DFT results

Q: What does SevenNet-l3i5+D3(BJ) (machine-learned potential) give for tetragonal silicon(IV) sulfide (I-42d, No. 122)?
A: The elastic tensor component C44 is 35.31 GPa, the ν (Hill average) is 0.215, the longitudinal wave speed c_L in a polycrystal is 4.731 km s⁻¹, the polycrystalline transverse sound velocity is 2.849 km s⁻¹ and the θ_D from elastic constants is 338.2 K.

Task: estimate the PET-OMat-S (machine-learned potential) result for Hf2Zr4Ni3Pt3Ge6 (P-4m2, No. 115).
Answer: elastic tensor component C44 72.72 GPa, frequency of the highest optical mode at Γ in the computed cell 246.4 cm⁻¹ and ΔE_mix vs. P-4m2 Zr2NiPtGe2 and P-4m2 Hf2NiPtGe2 0.207 meV/atom

Q: What does PET-OMAD-S+D3(BJ) (machine-learned potential) give for Al3NPAs (P3m1, No. 156)?
A: The elastic tensor component C44 is 36.75 GPa, the ν (Hill average) is 0.331, the estimated Vickers hardness (empirical correlation) is 5.620 GPa, the longitudinal wave speed c_L in a polycrystal is 6.734 km s⁻¹, the polycrystalline transverse sound velocity is 3.384 km s⁻¹ and the θ_D from elastic constants is 438.5 K.

Q: What does PET-OMAD-S+D3(BJ) (machine-learned potential) give for PbSnI6 (R3)?
A: The elastic tensor component C44 is 7.67 GPa and the ν (Hill average) is 0.313.

Task: estimate the MACE-MPA-0 (machine-learned potential) result for Cu2InGaO4 (P-3m1, No. 164).
Answer: elastic tensor component C44 27.29 GPa

Task: estimate the PET-MAD-S 1.6 (machine-learned potential) result for ZnSiN2 (P3m1).
Answer: elastic tensor component C44 83.00 GPa

Q: What does SevenNet-l3i5 (machine-learned potential) give for MnNiTe2 (R-3m)?
A: The elastic tensor component C44 is 41.27 GPa, the ν (Hill average) is 0.366, the longitudinal wave speed c_L in a polycrystal is 4.181 km s⁻¹, the polycrystalline transverse sound velocity is 1.921 km s⁻¹ and the θ_D from elastic constants is 238.3 K.

Task: estimate the MACE-MPA-0 (machine-learned potential) result for ScBiAl2O6 (R3, No. 146).
Answer: elastic tensor component C44 77.73 GPa, ν (Hill average) 0.257, longitudinal wave speed c_L in a polycrystal 6.511 km s⁻¹, polycrystalline transverse sound velocity 3.723 km s⁻¹ and θ_D from elastic constants 557.1 K

Task: estimate the PET-MAD-S 1.6 (machine-learned potential) result for Al2InGa3N6 (P31m).
Answer: elastic tensor component C44 93.25 GPa, frequency of the highest optical mode at Γ in the computed cell 748.4 cm⁻¹, ν (Hill average) 0.260, estimated Vickers hardness (empirical correlation) 16.07 GPa, longitudinal wave speed c_L in a polycrystal 7.727 km s⁻¹ and polycrystalline transverse sound velocity 4.401 km s⁻¹

Q: What does GFN1-xTB (tight binding) give for InGa2P2As (P3m1, No. 156)?
A: The elastic tensor component C44 is 29.68 GPa, the ν (Hill average) is 0.294 and the estimated Vickers hardness (empirical correlation) is 4.931 GPa.